First-principles data

- Ba5Al6 (#187), K-on-Ba substitution (5-fold site), 1 in 15: LDA density of electronic states g(E) within roughly 0.4 eV on either side of the Fermi level 0.675 states/eV per atom
- TiPt9Cu2 (#123), neutral Pt vacancy (site 3 of 4), 48-atom cell: r2SCAN+SOC density of electronic states g(E) within roughly 0.4 eV on either side of the Fermi level 0.834 states/eV per atom
- Sc4IrCu2In (#166), neutral Ir vacancy, 32-atom cell: HISS density of electronic states g(E) within roughly 0.4 eV on either side of the Fermi level 0.512 states/eV per atom
- Mo3Ge4Si2 (C2/m): r2SCAN density of electronic states g(E) within roughly 0.4 eV on either side of the Fermi level 0.158 states/eV per atom
- MgYZn4 (P6/mmm), neutral Mg interstitial, 36-atom cell: PBEsol density of electronic states g(E) within roughly 0.4 eV on either side of the Fermi level 0.457 states/eV per atom
- A15 Nb3Al (#223), Au-on-Al substitution, 1 in 8: r2SCAN density of electronic states g(E) within roughly 0.4 eV on either side of the Fermi level 1.133 states/eV per atom
- Sr4Zn3Ga (#25), neutral Zn vacancy (site 3 of 3), 32-atom cell: r2SCAN density of electronic states g(E) within roughly 0.4 eV on either side of the Fermi level 0.762 states/eV per atom
- Fe6GeSi (P4/mmm), neutral Fe-on-Ge antisite, 32-atom cell: PBEsol density of electronic states g(E) within roughly 0.4 eV on either side of the Fermi level 0.936 states/eV per atom, spin polarization P close to the Fermi level -32.57 %, total magnetization of the cell 53.63 Bohr magnetons, maximum local spin moment 2.438 Bohr magnetons